Computed values

r²SCAN gives monoclinic B3AsO6 [C2] (at a temperature of 300 K) an a-axis κph within one 100 nm crystallite of 4.6 W m⁻¹ K⁻¹, an intragrain lattice thermal conductivity along b for a grain size of 100 nm of 2.2 W m⁻¹ K⁻¹ and a lattice contribution to the thermal conductivity along c within one grain of size 100 nm of 2.6 W m⁻¹ K⁻¹.
r²SCAN gives trigonal Ca2SrO3 [P-3m1] (at a temperature of 600 K) an a-axis κph within one 100 nm crystallite of 3.7 W m⁻¹ K⁻¹, an intragrain lattice thermal conductivity along b for a grain size of 100 nm of 3.7 W m⁻¹ K⁻¹ and a lattice contribution to the thermal conductivity along c within one grain of size 100 nm of 2.7 W m⁻¹ K⁻¹.
r2SCAN+U predicts that hexagonal FeNaCs2F6 (at a temperature of 300 K) has an a-axis κph within one 100 nm crystallite of 0.95 W m⁻¹ K⁻¹, an intragrain lattice thermal conductivity along b for a grain size of 100 nm of 0.95 W m⁻¹ K⁻¹ and a lattice contribution to the thermal conductivity along c within one grain of size 100 nm of 0.83 W m⁻¹ K⁻¹.
r2SCAN+rVV10 predicts that Ba6Zn6ZrS14 [I4/mcm] (at 300 K) has an a-axis κph within one 100 nm crystallite of 0.67 W m⁻¹ K⁻¹, an intragrain lattice thermal conductivity along b for a grain size of 100 nm of 0.67 W m⁻¹ K⁻¹ and a lattice contribution to the thermal conductivity along c within one grain of size 100 nm of 1.5 W m⁻¹ K⁻¹.
r²SCAN gives tetragonal lanthanum iron oxyarsenide (at a temperature of 600 K) an a-axis κph within one 100 nm crystallite of 4.9 W m⁻¹ K⁻¹, an intragrain lattice thermal conductivity along b for a grain size of 100 nm of 4.9 W m⁻¹ K⁻¹ and a lattice contribution to the thermal conductivity along c within one grain of size 100 nm of 1.6 W m⁻¹ K⁻¹.
r²SCAN predicts that CuGeON [Pmc21] (at 600 K) has an a-axis κph within one 100 nm crystallite of 8.0 W m⁻¹ K⁻¹, an intragrain lattice thermal conductivity along b for a grain size of 100 nm of 5.5 W m⁻¹ K⁻¹ and a lattice contribution to the thermal conductivity along c within one grain of size 100 nm of 7.6 W m⁻¹ K⁻¹.
r2SCAN+rVV10 predicts that InSbSe [Cm] (at 600 K) has an a-axis κph within one 100 nm crystallite of 0.82 W m⁻¹ K⁻¹, an intragrain lattice thermal conductivity along b for a grain size of 100 nm of 1.7 W m⁻¹ K⁻¹ and a lattice contribution to the thermal conductivity along c within one grain of size 100 nm of 0.50 W m⁻¹ K⁻¹.
r²SCAN gives orthorhombic Sr2BN2Cl [Pnma] (at a temperature of 300 K) an a-axis κph within one 100 nm crystallite of 1.4 W m⁻¹ K⁻¹, an intragrain lattice thermal conductivity along b for a grain size of 100 nm of 2.8 W m⁻¹ K⁻¹ and a lattice contribution to the thermal conductivity along c within one grain of size 100 nm of 1.1 W m⁻¹ K⁻¹.
r²SCAN gives MnPF [P-1] (at 300 K) an a-axis κph within one 100 nm crystallite of 4.2 W m⁻¹ K⁻¹, an intragrain lattice thermal conductivity along b for a grain size of 100 nm of 2.6 W m⁻¹ K⁻¹ and a lattice contribution to the thermal conductivity along c within one grain of size 100 nm of 3.0 W m⁻¹ K⁻¹.
r²SCAN gives tetragonal Ta2Ca3O8 [I4_1/a] (at a temperature of 600 K) an a-axis κph within one 100 nm crystallite of 1.4 W m⁻¹ K⁻¹, an intragrain lattice thermal conductivity along b for a grain size of 100 nm of 1.4 W m⁻¹ K⁻¹ and a lattice contribution to the thermal conductivity along c within one grain of size 100 nm of 1.5 W m⁻¹ K⁻¹.
r²SCAN gives orthorhombic barium monouranate (BaUO4) [Pbcm] (at a temperature of 300 K) an a-axis κph within one 100 nm crystallite of 1.6 W m⁻¹ K⁻¹, an intragrain lattice thermal conductivity along b for a grain size of 100 nm of 2.4 W m⁻¹ K⁻¹ and a lattice contribution to the thermal conductivity along c within one grain of size 100 nm of 2.7 W m⁻¹ K⁻¹.
r2SCAN+U predicts that orthorhombic In2FeTeO8 [Cmmm] (at a temperature of 300 K) has an a-axis κph within one 100 nm crystallite of 9.5 W m⁻¹ K⁻¹, an intragrain lattice thermal conductivity along b for a grain size of 100 nm of 6.5 W m⁻¹ K⁻¹ and a lattice contribution to the thermal conductivity along c within one grain of size 100 nm of 8.8 W m⁻¹ K⁻¹.